First-principles data

Q: What does PBEsol ΔSCF on r²SCAN+rVV10 geometries give for a Ti atom (in C2H8NOTi; bonded to O and N, and to 2 O of the surface) of the adsorbed product of the step (O)2Ti(NMe2)2* + H2O → (O)2Ti(NMe2)(OH)* + HNMe2 (earlier: Ti(NMe2)4 binds at O-H and loses NMe2 as HNMe2, then the grafted group loses NMe2 as HNMe2 to another O-H) on hydroxylated anatase TiO2(001) surface (4.7 terminal OH/nm²) (coverage 0.78 per nm²) (remark: not checked against measurements; the real surface's full reconstruction is left out; one NMe2 had taken a further hydrogen beforehand, which the equation doesn't show; the product may have lower forms; less sure, as electrons probably drifted into a level that the hole pulls down; less sure for a transition metal in a compound)?
A: The core-level Ti 2p3/2 binding-energy shift (relative to Ti bonded to 4 N in gaseous Ti(NMe2)4) is 2.56 eV.

Task: estimate the RPBE ΔSCF on r²SCAN+rVV10 geometries result for a surface Ti atom (bonded to 8 Si, and to O of the adsorbate; 0.2 Å above the adsorbate-free surface's top heavy atom) beside intact adsorbed MoOCl4 on bare C54-TiSi2(001) (coverage 0.64 per nm²) (remark: its lab check passed, but had no case like this; the thin slab distorts; the surface is metastable, as it has a lower form; partly dissociated, with a bond stretched by over 18%; at best metastable, as a reacted form is lower).
Answer: Ti 2p3/2 binding energy shift relative to the substrate peak 0.77 eV

Task: estimate the PBEsol ΔSCF on r²SCAN+rVV10 geometries result for a surface Ti atom (bonded to 5 N, and to Cl of the adsorbate; level with the adsorbate-free surface's top heavy atom; one of 2 alike) beside the adsorbed product of the step TiCl4 → TiCl3* + Cl* on TiN(100) (clean surface) (coverage 0.86 per nm²) (remark: its lab check passed, but had no case like this; not fully relaxed in its magnetic state; the product may have lower forms).
Answer: Ti 2p3/2 binding energy shift relative to the substrate peak 0.10 eV